First-principles data

| formula | symmetry | case | theory | result |
|---|---|---|---|---|
| Sn₂Pb₂SSe₃ | P3m1 | - | HSE06 | theoretical smallest direct gap 1.346 eV |
| Ta₃NbO₁₀ | P1 | uniaxial [100] strain of +3% | LDA | theoretical smallest direct gap 2.835 eV |
| C₂₀H₁₇N₃O₃ | P1 | under 1.5 GPa pressure | CAM-B3LYP | theoretical smallest direct gap 6.906 eV |
| SrCd4O5 | C2/m | on the lattice of SrCa4O5 | HSE06 | theoretical smallest direct gap 1.608 eV |
| SrCdSCl₂ | P2/m | - | PBEsol | theoretical smallest direct gap 1.745 eV |
| Rb2KI3Br6 | C2/m | - | CAM-B3LYP | theoretical smallest direct gap 5.783 eV |
| Ag₃P₁₁ | Cm | (100) biaxial strain, ε = +2% | r²SCANh | theoretical smallest direct gap 1.892 eV; median energy of the optical transitions 4.820 eV |
| Hf₂ZrSiS₈ | P4̄2m | - | GAM | theoretical smallest direct gap 0.901 eV |